First-principles data

At the r²SCAN level, neutral interstitial silver in AgTiF6 (P-1, triclinic) (32-atom cell) shows a largest displacement of a host atom of 0.598 angstrom.
According to r²SCAN, a neutral arsenic vacancy (site 2 of 2) in Al3N2As (P3m1, trigonal) (48-atom cell) has a mean radial shift ⟨Δr⟩ of the defect's first neighbours (negative if inward) of -0.325 angstrom and a largest displacement of a host atom of 0.376 angstrom.
According to PBEsol, a film with its surfaces parallel to the (100) planes of ScGeO (about 7 Å thick (on the ordered crystal's own axes), with Lu for the outermost Sc) has a near-Fermi-level density of states (DOS, window half-width ≈ 0.2 eV) of 0.376 states/eV per atom.
According to HSE12s, the (100) surface of LaIrSn3 (I4mm) (7.1 Å film) has a calculated band gap of 0.00 eV.
At the r²SCAN+rVV10 level, a neutral Mn vacancy in HfMn2Pt9 (P4/mmm) (24-atom cell) shows a near-Fermi-level density of states (DOS, window half-width ≈ 0.4 eV) of 0.726 states/eV per atom, a spin polarization near E_F of 12.59 %, a net spin magnetisation per cell of 13.31 μB and a max. atomic spin moment m_s of 4.206 μB.
According to r²SCAN, a neutral zirconium vacancy in Ta3ZrC4 (R-3m, rhombohedral) (32-atom cell) has a mean radial shift ⟨Δr⟩ of the defect's first neighbours (negative if inward) of 0.058 angstrom and a largest displacement of a host atom of 0.075 angstrom.
At the PBEsol level, BiLi3O4 (I-43m, cubic) shows a formation energy of -1.56 eV atom⁻¹.
At the PBEsol level, the L12 GaPu3(311) surface (8.0 Å film) (remark: not the ground state) shows a near-Fermi-level density of states (DOS, window half-width ≈ 0.2 eV) of 3.910 states/eV per atom, a spin polarization near E_F of 79.45 % and a max. atomic spin moment m_s of 5.245 μB.
At the PET-MAD-S 1.6 (machine-learned potential) level, Al6Rh6Si2Ge (R-3, rhombohedral) shows an aggregate shear-wave velocity V_S of 3.284 km/s and a Debye temperature (elastic) of 444.2 K.
At the PET-MAD-S 1.6 (machine-learned potential) level, Hg8Zn4Se6TeS5 (Cm) shows an aggregate shear-wave velocity V_S of 1.561 km/s and a Debye temperature (elastic) of 175.8 K.
According to GW (G₀W₀@PBEsol), the ordered Ba0.5Ca0.5Te2(100) surface (P4/nbm, tetragonal) (10.3 Å film) has a calculated band gap of 2.25 eV.
At the r²SCAN level, MoCS (Cmc21, orthorhombic) shows a calculated band gap of 0.00 eV.